Computed values

compound & space group & method & elastic stiffness constant C$_{44}$ [GPa] & elastic stiffness constant C$_{55}$ [GPa] & elastic stiffness constant C$_{66}$ [GPa] & elastic stiffness constant C$_{15}$ [GPa] & elastic stiffness constant C$_{25}$ [GPa] & elastic stiffness constant C$_{35}$ [GPa] \\
\hline
C$_{16}$H$_{10}$N$_4$ & #5 & r2SCAN+rVV10 & 8.4 & 9.6 & 3.0 & -1.0 & 1.2 & 1.0 \\